According to r2SCAN+D3(BJ)-ATM, indium orthovanadate in Cmcm, No. 63 has an ε_∞ (isotropic average) of 3.876 and a static refractive index n(0) averaged over directions of 1.969. According to r2SCAN+D3(BJ), LaMnSi in P4/nmm, No. 129 (remark: without LO-TO splitting) has a highest-frequency Γ mode without LO–TO splitting of 351 cm-1. At the WC level, Ca₂Pd₂CoNiP₄ in C222, No. 21 shows a computed E_gap of 0.00 eV. According to PBEsol, AlB2-type chromium diboride (+1.5% shear, axes [11̄00] and [112̄0]) has a lowest zone-center optical phonon frequency (negative if imaginary) of 420.0 cm-1. According to r²SCAN, In2AlBAs4 in Amm2 (+2.25% biaxial strain in the (001) plane, other dimensions held) has an average nearest-neighbor distance of 2.364 Å, a minimum first-shell distance around B of 2.176 Å and a longest B bond length in the first coordination shell of 2.372 Å. At the r²SCAN level, AgPbAsO₄ in P1̄, No. 2 shows a V/N of 15.4 A^3/atom. At the PBE0 level, gadolinium orthoniobate in I4₁/amd, No. 141 (with the lattice vectors of GdVO₄) shows a largest atomic spin magnetic moment of 6.923 μ_B. At the r²SCAN level, MgB₂GeN₄ in I4̄2m, No. 121 (under an applied pressure of 4 GPa) shows a relative volume variation of -1.541 %. According to PET-MAD-S 1.6 (machine-learned potential), Cd₃Hg₃Se₅Te in P3m1, No. 156 has a G_H of 13.25 GPa, a polycrystalline Young's modulus (Hill) of 36.23 GPa, a second-order elastic constant C11 of 64.67 GPa, a second-order elastic constant C12 of 38.52 GPa, a second-order elastic constant C13 of 31.55 GPa and a second-order elastic constant C33 of 75.69 GPa. At the rVV10 level, WSnS₂Se₂ in P3̄m1, No. 164 (with the lattice vectors of VSnS₂Se₂) (remark: without LO-TO splitting) shows a highest-frequency Γ mode without LO–TO splitting of 340 cm-1. At the PBEsol+DMFT level, TiCo₂Ga in Fm3̄m, No. 225 shows a computed E_gap of 0.00 eV. At the r²SCAN level, GaAl5P3As3 in P3m1 shows a hole conductivity effective mass (directional harmonic mean) of 0.295 mₑ. At the HSE06 level, In₅AlP₆ in R3, No. 146 shows a computed direct gap E_g,dir of 1.817 eV. At the PBEsol level, FeRhCu₄ in Amm2, No. 38 (remark: without LO-TO splitting) shows a highest-frequency Γ mode without LO–TO splitting of 264 cm-1. According to HSE06, wurtz-stannite Cu₂CdSiSe₄ (uniaxial ε_[100] = +2%, ε_⊥ = 0) has a lowest zone-center optical phonon frequency (negative if imaginary) of 43.90 cm-1. At the PET-MAD-S 1.6+D3(BJ) (machine-learned potential) level, RbAgCdTe2 in I-4m2 (remark: without LO-TO splitting) shows a highest-frequency Γ mode without LO–TO splitting of 146 cm-1. At the PBEsol level, HfTiZnIn in P4mm, No. 99 shows a V/N of 17.9 A^3/atom. At the r²SCAN level, CSi₁₁ in Pmm2, No. 25 shows a ΔE_f of 0.10 eV per atom. According to B3LYP, NaLiTeO₄ in I4̄, No. 82 (uniaxial ε_[110] = +2.4%, ε_⊥ = 0) has a lowest zone-center optical phonon frequency (negative if imaginary) of 141.5 cm-1. At the HSE06 level, MgLu3O in Pm-3m (+3% biaxial strain in the (111) plane) shows a DOS near E_F (about ±0.2 eV) of 0.491 states/eV per atom, a strain energy per atom of 18.00 meV per atom and an avg. in-plane stress (+ = tension) of 4.436 GPa. According to BEEF-vdW, Be₂GeSiAs₄ in I4̄, No. 82 has a ΔE_f of -0.17 eV per atom. According to r2SCAN+rVV10, MnCuSe2 in P-4m2 has a lowest zone-center optical phonon frequency (negative if imaginary) of 103.0 cm-1. According to r²SCAN, HfZrRu₂Sb₂ in P4̄m2, No. 115 (uniaxial strain ε = +1.2% along [110]) has a cell parameter a of 4.471 Å, a c lattice constant of 6.280 Å, a mass density of 9.466 g/cc, an average nearest-neighbor distance of 2.729 Å, a minimum first-shell distance around Hf of 2.724 Å and a longest Hf bond length in the first coordination shell of 2.724 Å. According to PBEsol, YGaAl₂N₄ in Pmm2, No. 25 (with the lattice vectors of ScGaAl₂N₄) has a static dielectric constant ε_0 of 10.4.